Computed values

r2SCAN with semicore states predicts that a Ga atom (bonded to 5 O at 1.84 to 2.07 Å) in a-GaZnO (Ga:Zn = 2:1) (defect-free, quenched sample 8) (remark: such values missed their lab check; a learned potential made the glass) has a NQCC C_Q for Ga-71 of -8.7 MHz. LAK on r2SCAN geometries predicts that a Ga atom (bonded to 4 O; 3.41 Å from the defect) at interstitial H (charge +1; as a hydroxyl; nearest metals Ga at 2.4 Å, In at 2.6 Å, Ga at 2.7 Å, Ga at 2.7 Å and In at 3.2 Å) in a-InGaZnO (In:Ga:Zn = 3:2:1) (remark: such values missed their lab check; a learned potential made the glass; the sign means little, as η is near 1) has a NQCC C_Q for Ga-71 of -23.2 MHz. HSE06 on r2SCAN geometries gives a Ga atom (bonded to 5 O; 3.92 Å from the defect) at an O vacancy (charge 0; the missing O was bonded to 1 In and 2 Ga; nearest metals In at 1.4 Å, Ga at 1.5 Å, Ga at 2.5 Å, In at 3.4 Å and Ga at 3.6 Å) in a-InGaO (In:Ga = 1:5) (remark: such values missed their lab check; a learned potential made the glass) a NQCC C_Q for Ga-71 of 14.2 MHz. LAK on r2SCAN geometries predicts that a Ga atom (bonded to 4 O at 1.81 to 1.95 Å) in amorphous-phase Ga₂O₃ (defect-free, quenched sample 5) (remark: such values missed their lab check; a learned potential made the glass) has a NQCC C_Q for Ga-71 of -23.6 MHz. HSE06 on r2SCAN geometries predicts that a Ga atom (bonded to 4 O and 1 H; to 4 O without the defect; 1.75 Å from the defect) at interstitial H (charge -1; as H on metal; nearest metals Zn at 1.6 Å, Ga at 1.7 Å, Ga at 3.0 Å, Ga at 3.1 Å and Ga at 3.6 Å) in amorphous Ga-Zn oxide (Ga:Zn = 5:1) (remark: such values missed their lab check; a learned potential made the glass; usually not the lowest form at this charge) has a NQCC C_Q for Ga-71 of -24.0 MHz. DFT (r2SCAN) gives a Ga atom (bonded to 4 O; 3.43 Å from the defect) at an O vacancy with one H 3.3 Å away (charge -1; as H on metal; the missing O was bonded to 2 Ga and 1 Zn; the metals nearest to the vacant site are In at 1.5 Å, Ga at 1.8 Å, Zn at 2.1 Å, In at 3.2 Å and Ga at 3.3 Å) in amorphous In-Ga-Zn oxide (In:Ga:Zn = 1:2:1) (remark: such values missed their lab check; a learned potential made the glass; metals trap two of the electrons, and in HSE06 such forms are almost never as stable as charge +1) a NQCC C_Q for Ga-71 of -19.6 MHz and an EFG tensor asymmetry of 0.86. LAK on r2SCAN geometries gives a Ga atom (bonded to 4 O at 1.81 to 1.87 Å) in amorphous In-Ga-Zn oxide (In:Ga:Zn = 1:1:2) (defect-free, quenched sample 8) (remark: such values missed their lab check; a learned potential made the glass) a NQCC C_Q for Ga-71 of 16.1 MHz. LAK on r2SCAN geometries predicts that a Ga atom (with a share of the trapped electrons; neighbours O at 1.83 and 1.95 Å; H at 2.14 Å; nearest metal In at 2.68 Å; 2.06 Å from the defect) at an O vacancy holding one H (charge -1; as H on metal; the missing O was bonded to 3 Ga; nearest metals Ga at 1.5 Å, Ga at 2.1 Å, Ga at 2.4 Å, Ga at 3.7 Å and Ga at 3.8 Å) in amorphous In-Ga-Zn oxide (In:Ga:Zn = 1:4:1) (remark: such values missed their lab check; a learned potential made the glass; metals trap two of the electrons, and in HSE06 such forms are almost never as stable as charge +1; the sign means little, as η is near 1) has a NQCC C_Q for Ga-71 of -44.0 MHz and an EFG tensor asymmetry of 0.90. DFT (r2SCAN) predicts that a Ga atom (bonded to 5 O; 3.07 Å from the defect) at an O vacancy with one H 2.8 Å away (charge -1; as H on metal; the missing O was bonded to 2 In and 2 Ga; the metals nearest to the vacant site are In at 1.8 Å, Ga at 1.9 Å, In at 2.2 Å, Ga at 2.5 Å and Ga at 3.6 Å) in amorphous In-Ga oxide (In:Ga = 2:1) (remark: such values missed their lab check; a learned potential made the glass; metals trap two of the electrons, and in HSE06 such forms are almost never as stable as charge +1; includes a lasting rearrangement of the glass) has a NQCC C_Q for Ga-71 of -12.2 MHz and an EFG tensor asymmetry of 0.54. LAK on r2SCAN geometries predicts that a Ga atom (bonded to 4 O at 1.81 to 1.87 Å) in a-InGaO (In:Ga = 1:1) (defect-free, quenched sample 7) (remark: such values missed their lab check; a learned potential made the glass) has a NQCC C_Q for Ga-71 of 17.5 MHz. DFT (r2SCAN) predicts that a Ga atom (bonded to 4 O; 3.80 Å from the defect) at an O vacancy holding one H (charge +1; as H on metal; the missing O was bonded to 1 Ga and 2 Zn; nearest metals Zn at 1.7 Å, Zn at 1.8 Å, Ga at 2.9 Å, Zn at 3.0 Å and Zn at 3.5 Å) in a-GaZnO (Ga:Zn = 1:5) (remark: such values missed their lab check; a learned potential made the glass) has a NQCC C_Q for Ga-71 of 22.5 MHz and an EFG tensor asymmetry of 0.61. DFT (r2SCAN) gives a Ga atom (bonded to 4 O; 3.45 Å from the defect) at interstitial H (charge -1; as H on metal; nearest metals In at 2.0 Å, In at 2.0 Å, Ga at 2.6 Å, Zn at 3.2 Å and In at 3.3 Å) in a-InGaZnO (In:Ga:Zn = 2:3:1) (remark: such values missed their lab check; a learned potential made the glass; usually not the lowest form at this charge) a NQCC C_Q for Ga-71 of 9.6 MHz and an EFG tensor asymmetry of 0.74. DFT (r2SCAN) predicts that a Ga atom (bonded to 5 O; 3.03 Å from the defect) at interstitial H (charge -1; as a hydroxyl; nearest metals Zn at 2.6 Å, Zn at 2.7 Å, In at 2.7 Å, Ga at 3.0 Å and Zn at 3.2 Å) in a-InGaZnO (In:Ga:Zn = 2:1:2) (remark: such values missed their lab check; a learned potential made the glass; it may ionize in a larger cell; metals trap two of the electrons, and in HSE06 such forms are almost never as stable as charge +1; includes a lasting rearrangement of the glass) has a NQCC C_Q for Ga-71 of -12.2 MHz and an EFG tensor asymmetry of 0.62. LAK on r2SCAN geometries predicts that a Ga atom (bonded to 5 O; 3.69 Å from the defect) at interstitial H (charge -1; as H on metal; nearest metals Zn at 1.7 Å, Zn at 1.7 Å, Zn at 2.6 Å, Ga at 2.7 Å and Zn at 2.7 Å) in amorphous Ga-Zn oxide (Ga:Zn = 1:2) (remark: such values missed their lab check; a learned potential made the glass; usually not the lowest form at this charge) has a NQCC C_Q for Ga-71 of -23.5 MHz. r2SCAN with semicore states gives a Ga atom (bonded to 4 O at 1.82 to 1.87 Å) (the 2nd highest in coupling of 3 such) in a-InGaZnO (In:Ga:Zn = 4:1:1) (defect-free, quenched sample 5) (remark: such values missed their lab check; a learned potential made the glass) a NQCC C_Q for Ga-71 of 7.3 MHz. LAK on r2SCAN geometries gives a Ga atom (bonded to 4 O; 3.64 Å from the defect) at an O vacancy with one H 4.0 Å away (charge -1; as H on metal; the missing O was bonded to 2 Ga and 2 Zn; the metals nearest to the vacant site are Ga at 1.3 Å, Zn at 1.8 Å, Zn at 2.1 Å, Zn at 3.2 Å and Zn at 3.4 Å) in a-GaZnO (Ga:Zn = 1:1) (remark: such values missed their lab check; a learned potential made the glass; metals trap two of the electrons) a NQCC C_Q for Ga-71 of -17.1 MHz. LAK on r2SCAN geometries predicts that a Ga atom (bonded to 5 O at 1.86 to 2.02 Å) in a-InGaZnO (In:Ga:Zn = 1:3:2) (defect-free, quenched sample 6) (remark: such values missed their lab check; a learned potential made the glass) has a NQCC C_Q for Ga-71 of -7.8 MHz. DFT (r2SCAN) predicts that a Ga atom (bonded to 4 O; 2.68 Å from the defect) at an O vacancy holding two H (charge +2; as one H on metal and a hydroxyl; the missing O was bonded to 1 Ga and 3 Zn; nearest metals Zn at 1.9 Å, Zn at 2.0 Å, Zn at 2.3 Å, Ga at 3.1 Å and Zn at 3.4 Å) in amorphous In-Ga-Zn oxide (In:Ga:Zn = 2:1:3) (remark: such values missed their lab check; a learned potential made the glass) has a NQCC C_Q for Ga-71 of 11.6 MHz and an EFG tensor asymmetry of 0.27. LAK on r2SCAN geometries gives a Ga atom (bonded to 4 O; 2.54 Å from the defect) at an O vacancy with one H 4.6 Å away (charge +1; as H on metal; the missing O was bonded to 1 In and 3 Zn; the metals nearest to the vacant site are Zn at 1.9 Å, Zn at 2.3 Å, In at 2.6 Å, Zn at 2.9 Å and Ga at 3.2 Å) in amorphous InGaZnO4 (cooled at 270 K/ps) (remark: such values missed their lab check; a learned potential made the glass; includes a lasting rearrangement of the glass; the sign means little, as η is near 1) a NQCC C_Q for Ga-71 of -18.0 MHz. LAK on r2SCAN geometries predicts that a Ga atom (bonded to 5 O; 3.82 Å from the defect) at an O vacancy holding two H (charge 0; as two H on metals; the missing O was bonded to 1 In and 2 Ga; nearest metals Ga at 2.0 Å, Ga at 2.2 Å, In at 2.7 Å, In at 3.4 Å and In at 3.6 Å) in a-InGaZnO (In:Ga:Zn = 3:1:1) (remark: such values missed their lab check; a learned potential made the glass; the sign means little, as η is near 1) has a NQCC C_Q for Ga-71 of 17.7 MHz. r2SCAN with semicore states gives a Ga atom (bonded to 4 O at 1.80 to 1.85 Å) in a-InGaZnO (In:Ga:Zn = 5:1:6) (defect-free, quenched sample 7) (remark: such values missed their lab check; a learned potential made the glass) a NQCC C_Q for Ga-71 of -9.4 MHz. DFT (r2SCAN) gives a Ga atom (bonded to 6 O; 3.34 Å from the defect) at an O vacancy holding one H (charge +1; as H on metal; the missing O was bonded to 4 In; nearest metals In at 2.2 Å, In at 2.4 Å, In at 2.6 Å, In at 2.7 Å and Ga at 2.9 Å) in amorphous In-Ga oxide (In:Ga = 3:1) (remark: such values missed their lab check; a learned potential made the glass) a NQCC C_Q for Ga-71 of 19.0 MHz and an EFG tensor asymmetry of 0.35.